DFT results

Sc₅TaC₄ (scandium tantalum carbide) (space group C2/m), along: 2 0 1 / r²SCAN / ideal tensile strength σ_ideal 14.8 GPa / critical tensile strain εc at peak stress 10 %